1. O-site F dopant in amorphous InGaZnO (In/Ga/Zn = 3/2/1), O site originally coordinated by Zn (2.01 Å) and two In (2.04 and 2.10 Å): HSE06 (relaxed in HSE06) (remark: a learned potential made the glass; not checked against measurements; one site in one model) (+1/−1) CTL below the CBM -0.65 eV
2. interstitial O2 molecule in a-InGaZnO of composition In:Ga:Zn = 4:2:3, at a void-edge site hosting molecular O2 (S = 1) at q = 0, one O coordinated to In at 2.58 Å and the other to no metal: DD-PBE0 (remark: a learned potential made the glass; not checked against measurements, and a related check on crystals missed; one site in one model) (0/−2) CTL below the CBM 1.14 eV, (0/−1) CTL below the CBM 1.25 eV, (−1/−2) CTL below the CBM 1.04 eV
3. O-site N dopant in amorphous InGaZnO (In/Ga/Zn = 5/1/3), on O site, pre-defect bond distances 1.88 Å to Ga and 2.16/2.18/2.23 Å to In: HSE06 (relaxed in HSE06) (remark: a learned potential made the glass; not checked against measurements, and a related check on crystals missed; the RPA puts such levels lower in energy; one site in one model) (+1/−1) CTL below the CBM 0.49 eV
4. oxygen interstitial (O_i) in amorphous InGaZnO4, at a site where it rests at charge 0 as a peroxide ion, with O bonded to Ga at 1.99 Å, Zn at 2.06 Å, In at 2.30 Å, and O bonded to Zn at 1.99 Å, Zn at 2.20 Å: HSE06 (relaxed in HSE06) (remark: a learned potential made the glass; not checked against measurements, and a related check on crystals missed; the RPA puts such levels lower in energy; one site in one model) (0/−2) CTL below the CBM 1.35 eV
5. an O vacancy in amorphous In-Ga-Zn oxide (In:Ga:Zn = 5:1:6), mean over sites: HISS (remark: a learned potential made the glass; not checked against measurements; leaves out sites that trap nothing, so probably too deep for the whole film; some of its traps are shallow in r2SCAN, and may ionise in a larger cell) (+2/0) CTL below the CBM 0.09 eV, thermodynamic transition level ε(+2/0) measured downwards from the CBM, after any downhill hop in each charge state -0.15 eV, +2/0 transition level below the conduction band, with both charges kept at one site 0.20 eV
6. substitutional Co on the N site (Co_N) in freestanding monolayer h-BN: dielectric-dependent range-separated hybrid r2SCAN (remark: the conduction band edge is a weakly bound state; such values missed their lab check) donor ionization energy (+1/0) 5.08 eV, (0/−1) CTL below the CBM 1.67 eV
7. amorphous indium zinc oxide (1:2 In:Zn) with one O replaced by N, O site originally coordinated by two Zn at 1.95 and 2.03 Å and two In at 2.12 and 2.51 Å: DFT (r2SCAN) (remark: a learned potential made the glass; not checked against measurements, and a related check on crystals missed; a single hole may be bound too weakly; one site in one model; includes a lasting rearrangement of the glass) donor ionization energy (+1/0) 0.34 eV, (+1/0) CTL above the VBM 0.77 eV
8. interstitial H in amorphous In-Zn oxide (In:Zn = 1:5), 150-atom sample no. 5: hybrid DFT (HSE06) (remark: a learned potential made the glass; not checked against measurements; the RPA puts such levels lower in energy; the trap may ionise in a larger cell) (+1/-1) charge transition level below the conduction band minimum, between the most stable site of each charge state -0.75 eV
9. interstitial O in amorphous In-Ga oxide (In:Ga = 1:1), at a site where it rests at charge 0 as a peroxide ion, with O bonded to Ga at 1.92 Å, In at 2.27 Å, and O bonded to Ga at 1.91 Å, Ga at 2.05 Å: DD-PBE0 (remark: a learned potential made the glass; not checked against measurements, and a related check on crystals missed; a single hole may be bound too weakly; one site in one model) (0/−1) CTL below the CBM 0.59 eV, (−1/−2) CTL below the CBM 1.51 eV, acceptor ionization energy (0/−1) 2.98 eV, (−1/−2) CTL above the VBM 2.07 eV
10. amorphous indium gallium zinc oxide (In:Ga:Zn = 3:1:1 in atomic ratio) with interstitial hydrogen, averaged across samples: DD-PBE0 (remark: a learned potential made the glass; not checked against measurements) depth of the (+1/-1) level below the conduction band edge with each charge state at its most stable site and only the hydride counted at -1 -0.81 eV
11. amorphous gallium zinc oxide (2:1 Ga:Zn) with one O replaced by F, O site originally coordinated by two Ga at 1.85 and 2.03 Å and two Zn at 2.12 and 2.15 Å: DD-PBE0 (remark: a learned potential made the glass; not checked against measurements; one site in one model; includes a lasting rearrangement of the glass) (+1/−1) CTL below the CBM 0.00 eV
12. peroxide O-O dimer (self-trapped holes, defect charge +2) in amorphous In-Zn-O (1:1 In:Zn), at most a few Å from an O site at E_VBM, starting coordination 3 × Zn (r = 1.95, 1.97, 2.00 Å) + 1 × In (r = 2.23 Å): HSE06 (relaxed in HSE06) (remark: a learned potential made the glass; not checked against measurements, and a related check on crystals missed; one site in one model) (+2/0) CTL below the CBM 1.44 eV, (+2/0) CTL above the VBM 0.53 eV
13. interstitial H in amorphous In-Ga-Zn oxide (In:Ga:Zn = 1:1:2), 162-atom sample no. 8: DFT (r2SCAN) (remark: a learned potential made the glass; not checked against measurements; the RPA puts such levels lower in energy; the trap may ionise in a larger cell) (+1/-1) charge transition level below the conduction band minimum, between the most stable site of each charge state -0.50 eV
14. F on O's site in amorphous In-Ga-Zn oxide (In:Ga:Zn = 4:1:1), at an O site originally bonded to In at 2.05 Å, In at 2.18 Å, In at 2.26 Å, In at 2.46 Å: hybrid DFT (HSE06) (remark: a learned potential made the glass; not checked against measurements; one site in one model) (+1/−1) CTL below the CBM -1.18 eV
15. O-site F dopant in amorphous InGaZnO (In/Ga/Zn = 1/3/6), O site with initial bond lengths O–In = 2.12, 2.29, 2.41 Å and O–Zn = 2.15 Å: HSE06 (relaxed in HSE06) (remark: a learned potential made the glass; not checked against measurements; one site in one model) (+1/−1) CTL below the CBM -0.28 eV
16. interstitial O2 molecule in a-InGaZnO of composition In:Ga:Zn = 1:2:1, at a site next to a void, relaxing in charge state 0 to triplet O2 with one O–Zn bond of 2.37 Å and the other O not bonded to any metal: DFT (r2SCAN) (remark: a learned potential made the glass; not checked against measurements, and a related check on crystals missed; one site in one model; includes a lasting rearrangement of the glass) (0/−2) CTL below the CBM 0.52 eV, (0/−1) CTL below the CBM 0.65 eV, (−1/−2) CTL below the CBM 0.39 eV
17. interstitial O in amorphous In-Ga-Zn oxide (In:Ga:Zn = 1:3:2), at a site where it rests at charge 0 as a peroxide ion, with O bonded to Zn at 2.06 Å, In at 2.16 Å, Zn at 2.17 Å, and O bonded to Zn at 1.94 Å, Zn at 1.99 Å: HISS (remark: a learned potential made the glass; not checked against measurements, and a related check on crystals missed; one site in one model) (0/−2) CTL below the CBM 1.69 eV, (0/−2) CTL above the VBM 1.99 eV